Calculated properties

[HSE06] interstitial H near the interface of SiO2 on relaxed Si0.25Ge0.75(001), z = 1.5 Å into a-SiO2 (z = 0 at interface 2), nearest bonded atoms 1 O at q = +1 and 1 Si at q = -1 (remark: one site in one model; the H stays a proton, with its electrons on the stack's own atoms; this method missed its lab check; includes rebonding): vertical charge transition level above the Si0.25Ge0.75 VBM (charge 0 → +1) = -0.25 eV, E(q = +1, geometry of q = 0) − E(q = +1, relaxed geometry) = 0.59 eV, ΔQ between the relaxed geometries of charge states +1 and 0 = 7.2 amu^½ Å